Simulation summary

At the ωB97M-V//ωB97X-D3(BJ) level, the I-loss channel forming Ru(CO)4⁻ in DEA to gaseous RuI(CO)4 (remark: not checked against measurements) shows a thermochemical threshold energy at 0 K of 0.25 eV. At the DFT-LDA level, wurtzite Al0.67Sc0.33N doped with 16.7% Ga on the cation sites ((0001) film, ε_xx = ε_yy = +3%, single SQS cell (Al24Sc16Ga8N48), single ferroelectric domain) (remark: the same calculation in r2SCAN+rVV10 missed its lab check) shows a piezoelectric constant d33,f of a clamped film (along its normal) of 27.51 pm/V. At the ωB97X-D3(BJ) level, gaseous SnH2F⁻ (singlet, anion of: fluorodihydridotin) shows a zero-point energy of 0.344 eV. At the HSEsol level, Sn at the Zn position in B4 ZnO (lowest formation energy configuration for each q) (remark: unreliable, as a carrier is only weakly bound; not checked against measurements) shows a slope of the formation energy with tensile biaxial strain in the (001) plane (charge +1, Fermi level at the valence band top) of -145 meV/% and a slope of the formation energy with tensile strain under uniaxial stress along [100] (charge +1, Fermi level at the valence band top) of -40 meV/%.